formula	symmetry	case	functional	remark	ΔE relative to the B1 phase [meV/atom]
rhombohedral germanium(II) selenide	-	-	PW91	doubtful: it includes the strain energy of another functional's geometry	-13.41
lead monoselenide	#194	-	LDA	doubtful: it includes the strain energy of another functional's geometry	56.49
B2 caesium bromide	-	-	r2SCAN+D3(BJ)	-	-23.66
niobium(III) nitride	#186	-	SCAN	doubtful: it includes the strain energy of another functional's geometry	183.6
zinc-blende cadmium(II) telluride	-	-	PBE+D3	doubtful: it includes the strain energy of another functional's geometry	-103.0
h-magnesium monoxide	#194	-	SevenNet-l3i5 (machine-learned potential)	-	39.95
GeS	P63/mmc	-	PW91	doubtful: it includes the strain energy of another functional's geometry	89.15
germanium(II) telluride	#216	-	LDA	-	364.4
potassium bromide	#194	-	GGA-PBEsol	-	52.66
LuS	P63/mmc	-	revPBE	doubtful: it includes the strain energy of another functional's geometry	74.84
indium monoantimonide-I	-	-	SevenNet-0 (machine-learned potential)	-	-105.1
rock-salt AgCl	Fm-3m	started as P21/m	SevenNet-l3i5 (machine-learned potential)	-	0.00